Simulation summary

compound, space group, method, result
Cs4KAu5, No. 123, r2SCAN, potassium electric field gradient (V_zz) 1.66 ×10²¹ V/m²; quadrupole asymmetry parameter for potassium 0.00; absolute value of eQV_zz/h at the potassium nucleus 2.42 MHz; highest K NQR frequency 1.21 MHz
LaCoIn2Te, No. 123, r²SCAN+rVV10, lanthanum electric field gradient (V_zz) 10.4 ×10²¹ V/m²; quadrupole asymmetry parameter for lanthanum 0.00; absolute value of eQV_zz/h at the lanthanum nucleus 51.9 MHz; highest La NQR frequency 11.1 MHz; cobalt electric field gradient (V_zz) 13.5 ×10²¹ V/m²; quadrupole asymmetry parameter for cobalt 0.00
SrCu2Al9, I41/amd, r2SCAN, strontium electric field gradient (V_zz) -0.43 ×10²¹ V/m²; quadrupole asymmetry parameter for strontium 0.00; absolute value of eQV_zz/h at the strontium nucleus 3.16 MHz; highest Sr NQR frequency 0.527 MHz; copper electric field gradient (V_zz) -0.39 ×10²¹ V/m²; quadrupole asymmetry parameter for copper 0.67
Ni8Zn2Sn, No. 12, r2SCAN, zinc electric field gradient (V_zz) -1.21 ×10²¹ V/m²; quadrupole asymmetry parameter for zinc 0.49; absolute value of eQV_zz/h at the zinc nucleus 3.56 MHz; highest Zn NQR frequency 1.02 MHz; tin electric field gradient (V_zz) -2.09 ×10²¹ V/m²; quadrupole asymmetry parameter for tin 0.86
Ta6PtSb, No. 200, r2SCAN, tantalum electric field gradient (V_zz) 14.4 ×10²¹ V/m²; quadrupole asymmetry parameter for tantalum 0.65; absolute value of eQV_zz/h at the tantalum nucleus 1107 MHz; highest Ta NQR frequency 227 MHz; platinum electric field gradient (V_zz) 0.00 ×10²¹ V/m²; antimony electric field gradient (V_zz) 0.00 ×10²¹ V/m²
Sm4MgRh, No. 216, r2SCAN, magnesium electric field gradient (V_zz) 0.05 ×10²¹ V/m²; quadrupole asymmetry parameter for magnesium 0.00; absolute value of eQV_zz/h at the magnesium nucleus 0.254 MHz; highest Mg NQR frequency 0.076 MHz; rhodium electric field gradient (V_zz) 11.0 ×10²¹ V/m²; quadrupole asymmetry parameter for rhodium 0.00
Rb3K4AgCl8, C2/m, r²SCAN+rVV10, silver electric field gradient (V_zz) 4.94 ×10²¹ V/m²; quadrupole asymmetry parameter for silver 0.15
C22H16Cl2CuN8O8, P-1, r²SCAN+rVV10, copper electric field gradient (V_zz) -10.3 ×10²¹ V/m²; quadrupole asymmetry parameter for copper 0.12; absolute value of eQV_zz/h at the copper nucleus 55.0 MHz; highest Cu NQR frequency 27.6 MHz; chlorine electric field gradient (V_zz) 0.90 ×10²¹ V/m²; quadrupole asymmetry parameter for chlorine 0.57
Sc6AgTe2, No. 189, r2SCAN, silver electric field gradient (V_zz) 11.6 ×10²¹ V/m²; quadrupole asymmetry parameter for silver 0.00; tellurium electric field gradient (V_zz) -7.91 ×10²¹ V/m²; quadrupole asymmetry parameter for tellurium 0.00
Mg3NbCo8, No. 156, r2SCAN, niobium electric field gradient (V_zz) -1.66 ×10²¹ V/m²; quadrupole asymmetry parameter for niobium 0.00; absolute value of eQV_zz/h at the niobium nucleus 12.8 MHz; highest Nb NQR frequency 2.14 MHz
Ba(PF6)2, No. 115, r²SCAN+rVV10, barium electric field gradient (V_zz) 0.112 ×10²¹ V/m²; quadrupole asymmetry parameter for barium 0.00; absolute value of eQV_zz/h at the barium nucleus 0.641 MHz; highest Ba NQR frequency 0.321 MHz; phosphorus electric field gradient (V_zz) -0.54 ×10²¹ V/m²; quadrupole asymmetry parameter for phosphorus 0.71
LaCu2As2O4Se2, No. 12, r2SCAN, oxygen electric field gradient (V_zz) 8.17 ×10²¹ V/m²; quadrupole asymmetry parameter for oxygen 0.59; absolute value of eQV_zz/h at the oxygen nucleus 5.06 MHz; highest O NQR frequency 1.43 MHz; selenium electric field gradient (V_zz) 2.34 ×10²¹ V/m²; quadrupole asymmetry parameter for selenium 0.79